Computed values

| formula | case | theory | remark | calculated average energy of the As p in-gap band measured from the valence-band maximum [eV] | calculated bottom of the As p level in the gap, above the valence band edge [eV] | calculated upper bound of the As p-derived gap state, referenced to the valence band edge [eV] | As p gap-state occupancy [%] | arsenic share of the arsenic p level in the band gap [%] |
|---|---|---|---|---|---|---|---|---|
| hexagonal GaN (P63mc) with As substituting for 6.25% of the N atoms (2.7×10²¹ cm⁻³) | periodic array of neutral dopants, at the undoped r2SCAN lattice, no spin-orbit coupling | HSE06 on r2SCAN geometries | not checked against measurements; the valence band edge is ill-defined | 0.10 | -0.02 | 0.19 | 100 | 29 |